PdNi7S16 in #148 was studied in r2SCAN meta-GGA, where its largest atomic moment equals 1.34 μB and its magnetisation equals 0.00 T.

O in an interstitial position in Al2Ta3N in #213 was studied in DFT (PBEsol), where its binding energy of one added O atom equals 2.01 eV, its volume that one added O atom takes up equals 7.8 Å³ and its change of the cell's net moment with one O atom added equals 0.00 μB.

Cd3BeTe4 in P-43m was studied in G0W0@r2SCAN (with r2SCAN's spin-orbit coupling added), where its calculated least direct gap by G0W0 with spin-orbit coupling equals 2.12 eV and its calculated excess of the least direct gap over the band gap by G0W0 with spin-orbit coupling equals 0.00 eV.

Within r2SCAN+rVV10, the (101) surface of CuK2Cl5 in #107 (remark: may be polar) is found to have a surface energy of 0.20 J/m2.

The (111) surface of Sr2Ag2Al in Fdd2 was studied in r2SCAN meta-GGA (remark: on the SrAg side of (111), N next to Sr, H to Ag and Sr), where its barrier to splitting adsorbed NH3 in r2SCAN equals 0.73 eV, its energy of NH3's fragments side by side in r2SCAN equals -1.60 eV and its transition-state energy for splitting NH3 in r2SCAN equals -0.043 eV.

A neutral S vacancy in TaTl3S4 in #217 (μ_S at the S-rich limit) was studied in r2SCAN meta-GGA, where its defect formation energy equals 4.20 eV.

The (101) surface of In3ZnBa in #107 was studied in r2SCAN meta-GGA, where its surface energy equals 0.73 J/m2.

Substitutional In on the Si site in olivine Mg2SiO4 was studied in r2SCAN, against HSE06's band edges, where its defect's acceptor level, above the valence-band top equals 2.23 eV and its defect's deepest level, from the nearer band edge equals 2.23 eV.

The (0001) surface of tetradymite-type Hf2PTe2 was studied in r2SCAN+D4, where its work function equals 4.99 eV.

Within r2SCAN meta-GGA, the (310) surface of Bi4Au3La3 in #220 (remark: may be polar) is found to have a surface energy of 0.86 J/m2.

Within RPBE, the (001) surface of Zn2Pd2Ba in #139 is found to have an adsorption energy of whole O2 in RPBE of -3.16 eV.

The (201) surface of HfTaC in Pnma was studied in r2SCAN meta-GGA, where its work function equals 4.03 eV.

Within HSE06 hybrid DFT, a neutral Te vacancy in SnCu2K2Te4 in #42 (μ_Te at the Te-rich limit) is found to have a defect formation energy of 1.17 eV.

The (102) surface of MgBa2Li3Sb4 in #115 was studied in r2SCAN meta-GGA, where its surface energy equals 0.60 J/m2.

GaZnAgTe3 in #8 was studied in r2SCAN+rVV10, where its shear modulus equals 19 GPa and its Young's modulus equals 52 GPa.

Al10Fe2Ce in #63 was studied in r2SCAN meta-GGA, where its density equals 4.27 g/cm³, its energy above competing phases equals -5 meV/atom, its cohesive energy equals 4.09 eV/atom and its states at Fermi level equals 0.25 per eV per atom.